Formula; Space group; System; Functional; Remark; Energy of substitution [eV]
CaZnO2; Pnma; Bi substituting for Ca, 1 in 8; hybrid DFT (HSE06); -; 6.72
MgNbIrNi; F-43m; Ru substituting for Ir, 1 in 8; DFT (r2SCAN); -; 0.70
RuPt2Al4 intermetallic; R-3m, #166; Co on the Pt site, 1 in 8; BEEF-vdW; doubtful: it includes the strain energy of another functional's geometry; 1.60
Mo2GaC MAX phase; P63/mmc; Se substituting for C, 1 in 8; DFT (PBEsol); -; 2.79
Ga2 S1 Si1; I-42d, #122; Zn on the Ga site, 1 in 20; hybrid DFT (HSE06); doubtful: it includes the strain energy of another functional's geometry; 0.88
beta-GaS; -; B on the Ga site, 1 in 16; DFT-LDA; doubtful: it includes the strain energy of another functional's geometry; 1.41
Sr2Pd3 intermetallic; C2/c, #15; Ca on the Sr site, 1 in 12; SevenNet-l3i5 (machine-learned potential); -; -0.07
Mg1 O10 P2 Sb2; P1, #1; C on the P site (site 1 of 2), 1 in 6; PET-OMat-S (machine-learned potential); -; 4.51
Mg2 Si1 Te4; I-42m, #121; Sb on the Te site, 1 in 20; DFT (PBEsol); -; 1.58
β-MoGe2; I4/mmm; Au substituting for Ge, 1 in 18; DFT (PBEsol); -; 1.76
C1 Ge3 Y5; P63/mcm, #193; Zn on the Ge site, 1 in 12; DFT-LDA; doubtful: it includes the strain energy of another functional's geometry; 1.27
La3Pd2Ni7 intermetallic; C2/m, #12; Au on the Pd site, 1 in 6; r2SCAN+rVV10; doubtful: it includes the strain energy of another functional's geometry; 0.09
Hf2ZrTaS8 (hafnium zirconium tantalum sulfide); Cm, #8; N on the S site (site 6 of 8), 1 in 16; r2SCAN+D3(BJ); doubtful; 0.41
cubic Y2O3; Ia-3, #206; Ru on the Y site (site 1 of 2), 1 in 16; DFT (PBEsol); -; 8.51
YCo2P2 (yttrium cobalt phosphide); P4/nmm, #129; Ru on the Co site (4-fold site), 1 in 16; MACE-MPA-0 (machine-learned potential); -; -0.11
Au5Cu3Sn8; P-3m1; Si substituting for Sn (site 4 of 4), 1 in 24; hybrid DFT (HSE06); doubtful: it includes the strain energy of another functional's geometry; 0.90